Computed values

the reaction Mo(NH2)Cl2* → Mo(HCl)(NH)Cl* on Mo/N-terminated β-Mo2N(001) by r²SCAN+rVV10//rev-vdW-DF2 (remark: the same calculation in rev-vdW-DF2 missed its lab check; only an estimate, as no saddle converged) => E_a from the adsorbed reactant 2.41 eV
AlI4(ads) → AlI3(ads) + I(ads) on Al-terminated θ-phase CuAl2(001) by r²SCAN+rVV10//rev-vdW-DF2 (remark: the same calculation in rev-vdW-DF2 missed its lab check; an adsorbate has partly split) => E_a from the adsorbed reactant 0.10 eV
CH3CHCH(ads) → CH3CCH(ads) + H(ads) on Al-terminated RuAl(100) by optB88-vdW//rev-vdW-DF2 (remark: the same calculation in rev-vdW-DF2 missed its lab check) => E_a from the adsorbed reactant 1.12 eV
CHCHCHCHCC* dissociation to CHCCHCHCC* + H* at the (110) surface of molybdenum by optB88-vdW//rev-vdW-DF2 (remark: the same calculation in rev-vdW-DF2 missed its lab check) => E_a from the adsorbed reactant 0.28 eV
surface reaction cyclo[CH(SiH)CHCHCHCH]* → cyclo[CH(Si)CHCHCHCH]* + H* over the Si-terminated (10-12) plane of NbSi2 by RPBE//rev-vdW-DF2 => E_a from the adsorbed reactant 0.02 eV
elementary step SiHCl2* → SiHCl* + Cl* over the silicon-terminated (021) facet of C49-phase TiSi2 (axis convention a < c < b) by RPBE//rev-vdW-DF2 => E_a from the adsorbed reactant 0.77 eV
the reaction Al(CH3CH(CH2)CH3)(Cp)* → Al(Cp)* + CH3CH(CH2)CH3* on Al/Rh-terminated RhAl(110) by r²SCAN+rVV10//rev-vdW-DF2 (remark: the same calculation in rev-vdW-DF2 missed its lab check) => E_a from the adsorbed reactant 1.17 eV
reaction Al(CH3)Cl* → AlCl* + CH3* on Al-terminated γ-TiAl(110) by optB88-vdW//rev-vdW-DF2 (remark: the same calculation in rev-vdW-DF2 missed its lab check) => E_a from the adsorbed reactant 0.41 eV
elementary step COOH* → CO* + OH* over the Si termination of hexagonal MoSi2(10-11) by optB88-vdW//rev-vdW-DF2 (remark: the same calculation in rev-vdW-DF2 missed its lab check; the surface itself rearranges) => E_a from the adsorbed reactant 0.91 eV
reaction Ru(CH2CHCHCH2)(PhEt)* → Ru(cyclo[C(CHCH3)CHCHCHCHCH])(CH2CHCHCH2)* + H* on Ru(10-11), PhEt: ethylbenzene by r²SCAN+rVV10//rev-vdW-DF2 (remark: the same calculation in rev-vdW-DF2 missed its lab check; the barrier may be far too high, as the path may not begin at the reactant's lowest pose) => E_a from the adsorbed reactant 0.84 eV, apparent activation energy relative to the gas-phase reactant -4.84 eV
formation of 2 NH2* from N2H4* on Rh(111) at a precoverage of 7.9 NH nm⁻², slab cell with a surface area of 1.01 nm² by rev-vdW-DF2 (remark: this method missed its lab check on clean surfaces' barriers; the layer rearranges into a higher form than its reference, and a lower one may exist; the barrier may be too high, as the path starts above the reactants' lowest state) => E_a from the adsorbed reactant 0.78 eV, E_a,rev (from separately adsorbed products) 1.08 eV
the reaction SiI3OC(CH3)(CHC(CH3)(O))* → SiI2OC(CH3)(CHC(CH3)(O))* + I* on Si-terminated NiSi2(111) by RPBE//rev-vdW-DF2 (remark: a lower, chelated state may have been missed) => E_a from the adsorbed reactant 0.66 eV
*CH3CHCHC → *CH3CCHC + *H on the Al/Ir-terminated IrAl(110) facet by RPBE//rev-vdW-DF2 => E_a from the adsorbed reactant 0.98 eV
the reaction Ta(CH3O)2* → Ta(CH3O)* + CH3O* on N-terminated ε-TaN(10-11) by rev-vdW-DF2 (remark: this method missed its lab check) => E_a from the adsorbed reactant 0.89 eV
the reaction ring-C6* → chain-C6* on Ir(111), chain-C6: a chain of bare carbon atoms, ring-C6: a ring of bare carbon atoms by optB88-vdW//rev-vdW-DF2 (remark: the same calculation in rev-vdW-DF2 missed its lab check) => E_a from the adsorbed reactant 1.42 eV
Ti(NH)Br4(ads) → TiBr4(ads) + NH(ads) on mixed-terminated (N/Ti) TiN(100) by rev-vdW-DF2 (remark: this method missed its lab check) => E_a from the adsorbed reactant 2.12 eV
CHNH2(ads) → CHNH(ads) + H(ads) on Al-terminated Al3Ti(110) by rev-vdW-DF2 (remark: this method missed its lab check) => E_a from the adsorbed reactant 0.89 eV
Al–F bond scission on Al-terminated Al3Ta(110) (*Al(N(CH3)2)F2 → *Al(N(CH3)2)F + *F) by optB88-vdW//rev-vdW-DF2 (remark: the same calculation in rev-vdW-DF2 missed its lab check; the top lies below the separated reactants or products) => E_a from the adsorbed reactant 0.72 eV, apparent activation energy relative to the gas-phase reactant -2.05 eV
the reaction cyclo[CCHCHCHCHCH]* → cyclo[CCCHCHCHCH]* + H* on Si-terminated TiSi(210) (axes b < c < a) by optB88-vdW//rev-vdW-DF2 (remark: the same calculation in rev-vdW-DF2 missed its lab check) => E_a from the adsorbed reactant 1.01 eV
Co(CO)(NO)(a) → Co(CO)(a) + NO(a) on the cobalt (0001) surface by rev-vdW-DF2 (remark: this method missed its lab check; a ligand is bound by another atom than usual) => E_a from the adsorbed reactant 0.40 eV
splitting of surface-bound SiCl2N(C(CH3)(NCH3))(CH3) into surface-bound SiClN(C(CH3)(NCH3))(CH3) and one Cl adatom on the IrSi(011) slab terminated by silicon (bulk cell edges b < a < c) by rev-vdW-DF2 (remark: this method missed its lab check) => E_a from the adsorbed reactant 0.03 eV
CH2NCH2* → CH2NCH* + H* on the Si-terminated tetragonal WSi2(112) surface by rev-vdW-DF2 (remark: this method missed its lab check) => E_a from the adsorbed reactant 1.15 eV
reaction (Cp)* → cyclo[CCHCHCHCH]* + H* on Si-terminated ZrSi2(021) (axes c < a < b) by RPBE//rev-vdW-DF2 => E_a from the adsorbed reactant 0.96 eV
SiH2I2_ads → SiHI2_ads + H_ads step on the Ru/Si-terminated surface of CsCl-type RuSi(110) by optB88-vdW//rev-vdW-DF2 (remark: the same calculation in rev-vdW-DF2 missed its lab check; the barrier may be too low, as DFT didn't follow the whole path; it probably has a faster way to split; the saddle is mainly another motion than the bond's breaking) => E_a from the adsorbed reactant 0.27 eV, apparent activation energy relative to the gas-phase reactant -1.46 eV